{"compound": "intermetallic Co2NiRh", "space_group": "Pmma, #51", "method": "r²SCAN", "C_abs/V of a small sphere in water (400–700 nm) [μm²/μm³]": 11, "C_abs/V of a small sphere in water (700–1350 nm) [μm²/μm³]": 3.3}
{"compound": "intermetallic Ag3Au4Al", "space_group": "P4/mmm, #123", "method": "r²SCAN", "Fermi-level density of states g(EF) in the presence of SOC [per eV per atom]": 0.26}
{"compound": "Hf6AlN", "space_group": "R-3", "method": "r²SCAN", "Hf 5d PDOS at EF (states/eV/Hf atom)": 0.88, "Al 3p PDOS at EF (states/eV/Al atom)": 0.17, "N 2p PDOS at EF (states/eV/N atom)": 0.095}
{"compound": "ReK2I2Br4", "space_group": "C2/m, #12", "method": "r2SCAN+rVV10", "b-axis electron effective mass [m0]": 2.2, "effective electron mass at 3° to the c direction [m0]": 2.5, "effective electron mass at 3° to the a* axis [m0]": 18}
{"compound": "intermetallic Ba12Zn6In", "space_group": "Im-3, #204", "method": "r²SCAN", "bulk modulus K [GPa]": 14}
{"compound": "Cu2MnTiS4 (copper manganese titanium sulfide)", "space_group": "I-42m, #121", "method": "r²SCAN", "electron density-of-states effective mass [m0]": 1.0, "effective density of states at the conduction band edge at room temperature [cm^-3]": 2.6e+19, "energy offset of the next same-spin conduction band [eV]": 0.16, "effective hole mass [m0]": 2.5, "hole DOS effective mass [m0]": 5.2, "effective density of states in the valence band at room temperature [cm^-3]": 2.9e+20}
{"compound": "intermetallic Sc2Ru3Al", "space_group": "P6_3/mmc, #194", "method": "r²SCAN", "magnitude of e²qQ/h at the Ru site [MHz]": 73.3, "highest NQR transition frequency for Ru [MHz]": 20.1, "electric field gradient Vzz at Al [×10²¹ V/m²]": -2.47, "asymmetry parameter of the electric field gradient at Al": 0.00, "magnitude of e²qQ/h at the Al site [MHz]": 8.76, "highest NQR transition frequency for Al [MHz]": 2.63}
{"compound": "Nb6MnIn", "space_group": "Pm-3", "method": "r²SCAN", "Nb 4d PDOS at EF (states/eV/Nb atom)": 0.69, "Mn 3d PDOS at EF (states/eV/Mn atom)": 0.29, "In 5s PDOS at EF (states/eV/In atom)": 0.021, "In 5p PDOS at EF (states/eV/In atom)": 0.11}
{"compound": "CdMnV2O7 (cadmium manganese vanadium oxide)", "space_group": "C2, #5", "method": "r2SCAN+U", "magnetization M [μ_B/atom]": 0.00}
{"compound": "Sc3Ni11Ge4 (scandium nickel germanide)", "space_group": "P6_3/mmc, #194", "method": "r²SCAN", "number of electrons in occupied 4p states per Ge atom": 3.3, "barycentre of the filled part of the Ge 4p band referenced to the Fermi energy [eV]": -4.18}
{"compound": "VO2F", "space_group": "P212121", "method": "r²SCAN", "average Bader volume of V [Å^3]": 7.1, "average Bader volume of O [Å^3]": 15.1, "average Bader volume of F [Å^3]": 16.6}
{"compound": "SrNiHf2N4 (strontium nickel hafnium nitride)", "space_group": "Cmcm, #63", "method": "r²SCAN", "average partial charge on strontium by Bader partitioning [e]": 1.48, "average partial charge on nickel by Bader partitioning [e]": 0.74, "average partial charge on hafnium by Bader partitioning [e]": 2.36, "average partial charge on nitrogen by Bader partitioning [e]": -1.73}
{"compound": "La2CuGaS5 (lanthanum copper gallium sulfide)", "space_group": "Cmc2_1, #36", "method": "r2SCAN shifted to the HSE06 gap", "a-axis refractive index at 589 nm": 2.94, "refractive index nb at 589 nm": 2.92, "real part of the refractive index for E ∥ c at 589 nm": 2.94}
{"compound": "Sr2Ir4ZnGe3 (strontium iridium zinc germanide)", "space_group": "P-4m2, #115", "method": "r²SCAN", "shear modulus μ [GPa]": 54.4, "Young's modulus E [GPa]": 144, "negative ratio of transverse to axial strain": 0.33, "density [g/cm3]": 10.9, "bulk modulus [GPa]": 137, "universal anisotropy": 0.10}
{"compound": "C18H14N4O2", "space_group": "P-1", "method": "r2SCAN+rVV10", "average partial charge on carbon by Bader partitioning [e]": 0.32, "average partial charge on hydrogen by Bader partitioning [e]": 0.14, "average partial charge on oxygen by Bader partitioning [e]": -1.22, "average partial charge on nitrogen by Bader partitioning [e]": -1.32}
{"compound": "LiSrScF6 (lithium strontium scandium fluoride)", "space_group": "P-31c, #163", "method": "r²SCAN", "average partial charge on lithium by Bader partitioning [e]": 0.92, "average partial charge on strontium by Bader partitioning [e]": 1.76, "average partial charge on scandium by Bader partitioning [e]": 2.24, "average partial charge on fluorine by Bader partitioning [e]": -0.82}